| Crystal | Space group | Case | Theory | Remark | Result |
|---|---|---|---|---|---|
| isolated slab with 6 metal-atom layers built from bulk ferroelectric Pca21 Hf₀.₅Zr₀.₅O₂ in the (100) orientation | - | polar axis c, Hf and Zr in alternate planes, 1×2 cell, bare, doped with 1 Zn for Hf and 1 O vacancy per 51 Å² cell, dopants in the middle layers | r2SCAN on r2SCAN+rVV10 geometries | not checked against measurements; the doped film is only metastable; includes a rearrangement of a face | Zn solution energy with wurtzite ZnO as source and monoclinic HfO₂ as sink 1.502 eV per Zn |
| β-ZrF₄ (1̄11) surface | - | reaction Zr* + 4 F* + 4 C2H6(g) → Zr vacancy + Zr(C2H5)4(g) + 4 HF(g) at a top Zr atom (originally bonded to 6 F), 1.80 nm² cell | ωB97M-V//r2SCAN+rVV10 | r2SCAN+rVV10 missed its lab check on which materials etch | ΔE_overall per atom removed 12.93 eV |
| amorphous ternary oxide containing indium and zinc in a mole ratio of 5 to 1 | - | O atom (of a hydroxyl; neighbours In at 2.20 Å (which has 6 O), In at 2.23 Å (6 O), In at 2.29 Å (6 O); H at 0.995 Å; 1.0 Å from the defect) at interstitial H (charge +1; as a hydroxyl; nearest metals In at 2.6 Å, In at 2.7 Å, In at 2.7 Å, In at 2.8 Å and In at 3.0 Å) | r2SCAN with half a core hole | such values missed their lab check; a learned potential made the glass | change in oxygen K-edge X-ray absorption onset energy from that of the same atom without the defect 2.25 eV; O K-edge absorption centroid shift relative to the same atom without the defect 1.60 eV |
| amorphous oxide with a metal composition of In:Ga:Zn = 2:1:3 | - | O atom (of a hydroxyl; neighbours Zn at 1.94 Å (which has 5 O), Zn at 1.97 Å (5 O); H at 0.966 Å; 0.97 Å from the defect) at interstitial H (charge -1; as a hydroxyl; nearest metals Zn at 2.3 Å, Zn at 2.4 Å, Ga at 2.7 Å, Zn at 2.9 Å and Ga at 3.0 Å) | LAK ΔSCF on r2SCAN geometries | a learned potential made the glass; it may ionize in a larger cell; metals trap two of the electrons, and in HSE06 such forms are almost never as stable as charge +1; without the cell's charged background, about 0.2 eV higher per unit of positive charge | O 1s core-level shift (CLS) from the mean O binding energy in the pristine film 0.73 eV |
| Si substituting for Ta in a stack of amorphous Ta₂O₅ sandwiched between TiN(001) electrodes, with 5.2 nm⁻² of excess O | - | 2.7 Å from the electrode's outer plane at interface 1, at a site bonded to 1 N + 6 O, 8.6×10¹³ per cm² | r²SCAN | one site in one model; only its sign was checked against measurements | ΔΦ_e, positive for increasing effective work function -0.16 eV |
| rocksalt (RS) ZnO supercell with 8.33 substitutional Na atoms per 100 cation sites and 4.17 compensating vacancies per 100 O sites | - | stress-free, one quasi-random Zn44Na4O46 cell | GGA-PBEsol | the same calculation in r2SCAN+rVV10 missed its lab check | relative energy with respect to the wurtzite phase 135.9 meV per formula unit |
| GaN (gallium nitride) | - | Sc–Be defect pair (Sc_Ga–Beᵢ), charge +2 | r²SCAN | - | Bader charge of one N atom 0.3 Å from the defect center -1.90 e; average partial charge from Bader analysis of 2 gallium atoms 2.0 Å away from the defect center 1.57 e; Bader charge of one Ga atom 2.2 Å from the defect center 1.60 e; average partial charge from Bader analysis of 2 nitrogen atoms 3.0 Å away from the defect center -1.84 e; Bader charge of one N atom 3.1 Å from the defect center -1.65 e; average partial charge from Bader analysis of 3 nitrogen atoms 3.3 Å away from the defect center -1.64 e |
| reaction NiCp(NO)* → Ni(Cp)* + NO* on Ni-terminated δ-Ni2Si(100) (axes b < a < c) precovered with 2.9 N(CH3)2 per nm² | - | 1.05 nm² cell | RPBE//rev-vdW-DF2 | the layer rearranges into a higher form than its reference, and a lower one may exist; an adsorbate's ring lies on the surface, and has nearly left its metal; the barrier may be too high, as the path starts above the reactants' lowest state | activation energy from the adsorbed reactant 1.07 eV |
| bare Ru(0001) surface | - | C atom (bonded to 3 H and C; one of 4 alike) of intact adsorbed SiH2(NEt2)2, coverage 0.63 per nm² | r2SCAN ΔSCF on r2SCAN+rVV10 geometries | its lab check passed, but had no case like this; at best metastable, as a reacted form is lower | C 1s binding energy (referenced to the Fermi level, calibrated to one measured line) 284.19 eV |
| MgZnO2 | Pmc21 | Co on Zn's site, an ordered alloy | HSE06 | this method missed its lab check on levels | zero-phonon line for electron capture in charge state +1 2.30 eV; Franck–Condon shift for electron capture at charge +1 1.04 eV; mean phonon energy of the q → q − 1 electron-capture transition with q = +1 77 meV; lower bound on the Huang–Rhys factor S for electron capture in charge state +1 13.6; classical energy barrier to non-radiative electron capture by the defect in charge state +1 0.38 eV; emission peak energy for radiative electron capture in charge state +1 1.26 eV |
| SiH₃SiH₂SiH₂–H bond-breaking step Si₃H₈* → SiH₃SiH₂SiH₂* + H* on Si-terminated t-WSi₂(112) with 9.6 CO nm⁻² preadsorbed | - | 1.24 nm² cell | rev-vdW-DF2 | this method missed its lab check on clean surfaces' barriers; the layer has a lower arrangement that the search missed; the surface itself rearranges; counts from the reactant's rearranged layer; the top may be too high, as its layer is in a higher form than the reactant's; the search may have missed a lower arrangement of the layer; may include a further rebuilding of the surface; the layer is metastable; only an estimate, as no saddle converged; it binds differently on the clean surface; the top lies below the separated reactants or products | coverage-induced shift of the transition-state energy from its clean-surface value, both relative to the gas phase 0.98 eV |
| polar o-HfO₂ co-doped on the cation sublattice with Si (6.25%) and Sn (6.25%) | - | stress-free, one quasi-random Hf28Si2Sn2O64 cell | GGA-PBEsol | the polar phase is strongly distorted | average low-frequency dielectric constant at constant strain 25.3; clamped static relative permittivity along a (long axis) 18.3; static dielectric constant along b at fixed strain 28.1; clamped static relative permittivity along the polar axis c 29.6 |
| hydrogen interstitial defect in amorphous In-Sn-Zn oxide of metal composition In:Sn:Zn = 3:1:2 | - | - | HISS | a learned potential made the glass; the activation energy is too high, to judge by measurements on In-Ga-Zn oxides | standard deviation among samples of the long-range migration barrier measured from the deepest site, charge +1 0.11 eV |
| clean (0001) surface of β-Si₃N₄ | - | C atom (bonded to N and 3 C; C-N 1.51 Å, C-C 1.52 to 1.53 Å) of intact adsorbed SiH2(NHtBu)2, coverage 0.67 per nm² | PBEsol ΔSCF on r2SCAN+rVV10 geometries | its lab check passed, but had no case like this; the surface is metastable, as it has a lower form; partly dissociated, with a bond stretched by over 18%; at best metastable, as a reacted form is lower | C 1s BE (vs. E_vac of the adsorbate-free surface, one-point calibration to experiment) 291.71 eV |
| bare Cu(111) surface | - | surface Cu atom (bonded to 6 Cu, and to 2 O of the adsorbate; 1.0 Å above the adsorbate-free surface's top heavy atom) beside the adsorbed product of the step O2 → O* + O* (O2 dissociates at its O-O bond), coverage 1.14 per nm² | RPBE ΔSCF on r2SCAN+rVV10 geometries | the product may have lower forms | Cu 2p3/2 binding energy (referenced to the Fermi level, calibrated to one measured line) 932.20 eV; Cu 2p3/2 BE shift from the substrate signal -0.61 eV |
| SnS-type monolayer of Ge₂STe (Ge and S above, Ge and Te below) | - | relaxed from a polar start | LDA | not checked against measurements; another form is lower than the polar one | a_armchair 4.189 Å; lattice parameter (zigzag) 3.932 Å; geometric thickness (between the outermost planes of atomic centers) 2.68 Å; metal off-centring along the armchair axis 0.336 Å; electrostatic potential jump across the slab, top minus bottom vacuum -0.098 V |
| C (carbon) | Fd3̄m | Be–O defect pair (BeC–OC), charge -1, spin 1/2, about Cs symmetry, nucleus: C with 4 C at 1.53 to 1.55 Å, 2.32 Å from the atom with the most spin, mean of 2 alike | r2SCAN on HSE06 geometries | - | Voronoi spin population of the atom 0.039 electrons |
| a-HfO₂-coated a-InGaZn₄O₇ | - | O atom (bonded to 1 Ga at 1.85 Å, 2 Zn at 1.91 to 2.08 Å and 1 In at 2.40 Å; 2.4 Å from the defect's centre; 3.5 Å into the amorphous InGaZn4O7 from the interface) at an O vacancy (charge +2; 2.7 Å into the amorphous InGaZn4O7 from the interface) in a stack | r2SCAN ΔSCF on HSE06 geometries | atoms' shifts narrowly missed their lab check; one small model of the interface; includes a wider rearrangement of the stack | O 1s binding energy shift relative to the average inside the defect-free amorphous InGaZn₄O₇ 0.71 eV |
| unsupported (001) nanosheet of 5 cation layers taken from the θ polymorph of Al₂O₃ (C2/m) | - | indexed on a 11.8 × 2.9 × 5.6 Å cell, bare | HSE06 on r2SCAN+rVV10 geometries | not checked against measurements; the k-mesh can miss a band edge | E_vac − E_VBM at the surface with the higher E_vac 9.45 eV; electron affinity χ on the side with the higher vacuum level 4.75 eV; electron affinity E_ea of the termination with the lower vacuum energy 2.95 eV; theoretical bandgap (counting any surface states) 4.7 eV |
| Ge(100)-(2×1), with one OH and one H on each dimer, and every OH on the same side of the row | - | surface O atom (bonded to H and Ge, and to In of the adsorbate; 0.3 Å above the adsorbate-free surface's top heavy atom) beside reacted InMe3 (split into C2H6In (on O) and CH3 (on Ge)), coverage 0.78 per nm² | r2SCAN on r2SCAN+rVV10 geometries | other products may be lower | Bader effective charge of oxygen in the ground state -1.27 e; Bader charge on O in the core-hole state, including the charge of the hole -0.81 e |
| amorphous In-Ga-Zn oxide (In:Ga:Zn = 3:1:1) | - | O atom (bonded to 3 In and 1 Zn; 3.11 Å from the defect) at an O vacancy (charge +2; the missing O was bonded to 2 In and 1 Ga; nearest metals Ga at 1.8 Å, In at 2.0 Å, In at 2.5 Å, In at 3.4 Å and Zn at 3.5 Å) | r²SCAN | not checked against measurements; a learned potential made the glass; includes a lasting rearrangement of the glass; without the cell's charged background, about 0.2 eV higher per unit of positive charge; with the core hole its sign may differ | initial-state chemical shift of the O 1s binding energy from its mean in the defect-free film 0.13 eV; initial-state O 1s core-level binding energy shift relative to the same atom in the defect-free structure 0.18 eV |
| AlN(101̄0) with one OH on each surface Al atom and one H on each surface N atom | - | intact adsorbed AlMe2Cl, coverage 1.08 per nm² | r2SCAN on r2SCAN+rVV10 geometries | the surface is metastable, as it has a lower form | adsorption-induced vacuum level shift ΔE_vac (relative to the surface without adsorbate) 0.78 eV |
| substitutional Ga on the W site in amorphous WSi₂ | - | mean over sites | PBEsol on r2SCAN geometries | not checked against measurements; a learned potential made the glass; sites were chosen for an easy hop of the host's atom | hopping barrier to a neighbouring vacant W site 0.57 eV |
| Nb_1 on Mo(100) | - | - | transition-state theory on PBEsol | the same calculation in r2SCAN+rVV10 missed its lab check on barriers; the prefactor is assumed, and may be tenfold off | rate constant k_ex(25 °C) per path for exchange with a surface atom 5.3e-14 s⁻¹; rate constant k_ex(100 °C) per path for exchange with a surface atom 8.1e-09 s⁻¹; rate constant k_ex(250 °C) per path for exchange with a surface atom 0.0066 s⁻¹; rate constant k_ex(400 °C) per path for exchange with a surface atom 13 s⁻¹ |